YIr2B2C (I4/mmm), (1 1 0) slab by r²SCAN -> surface energy 1.92 J/m²
C15 LuRh2, (1 0 0) slab, alternate slab termination by r²SCAN -> surface energy 2.12 J/m²
NbReOs2 (Cmcm), (110) surface by r²SCAN -> surface energy 2.75 J/m²
Mn3SbN (P-4m2), (0 0 1) slab by r²SCAN -> surface energy 0.76 J/m²
LaIr2B2C (I4/mmm), (1 1 2) slab by r²SCAN -> surface energy 1.58 J/m²
NbMoC2 (R-3m), (10-14) slab by r²SCAN -> surface energy 1.23 J/m²
Bi2OCl2F2 (C2/m), (0 0 1) slab by r2SCAN+rVV10 (remark: perhaps lowered by a distortion) -> surface energy 0.19 J/m²
HfTiIr2Sn2 (P-6), (10-10) surface by r²SCAN -> surface energy 1.65 J/m²
full-Heusler Ru2MnSb, (3 3 1) slab by r2SCAN+rVV10 -> surface energy 2.29 J/m²
cubic SrF2 (Fm-3m), (3 3 1) slab by r²SCAN -> surface energy 0.58 J/m²; vs observed: SrF2 (fluorite, Fm-3m): surface energy = 0.356 J/m² (controlled cleavage)
ScNbC2 (P4/mmm), (1 1 0) slab by r²SCAN -> surface energy 1.49 J/m²
YPd (Pm-3m), (110) surface by r²SCAN -> surface energy 1.10 J/m²
MoBe (Cmcm), (0 4 1) slab by r²SCAN -> surface energy 3.38 J/m²
D022 TiAl3, (1 1 0) slab by r²SCAN -> surface energy 1.88 J/m²
WMoB2 (Amm2), (0 1 3) slab by r²SCAN -> surface energy 2.70 J/m²
MgPd2Si2 (I4/mmm), (1 1 2) slab by r²SCAN -> surface energy 0.99 J/m²